Simulation summary

We ran PBEsol ΔSCF on r²SCAN+rVV10 geometries on a Zr atom (in C4H12N2Zr; bonded to 2 N, and to 3 O of the surface) of the adsorbed product of the step O-H* + O-Zr(NMe2)3* → (O)2Zr(NMe2)2* + HNMe2 (earlier: Zr(NMe2)4 binds at O-H and loses NMe2 as HNMe2) on hydroxylated (0001) surface of α-Al2O3 with a bridging OH density of 15.3 nm⁻² (adsorption density 0.73 nm⁻²) (remark: its lab check passed, but had no case like this; its calibration, in a metal, may not carry over; the product may have lower forms; less sure for a transition metal in a compound) and found that its Zr 3d5/2 binding energy (referenced to the vacuum level of the adsorbate-free surface, calibrated to one measured line) is 184.58 eV.
We ran r²SCAN ΔSCF on r²SCAN+rVV10 geometries on a Zr atom (bonded to 4 Cl, and to 3 N of the surface) of intact adsorbed ZrCl4 on AlN(0001), with NH2 on three in four of the top Al atoms and NH3 on the rest (coverage 1.00 per nm²) (remark: its lab check passed, but had no case like this; the slab has an unscreened polarization field; the slab's own field lowers the top's lines by roughly 0.55 eV against the substrate's; its calibration, in a metal, may not carry over; less sure for a transition metal in a compound) and found that its Zr 3d5/2 binding energy (referenced to the vacuum level of the adsorbate-free surface, calibrated to one measured line) is 185.45 eV.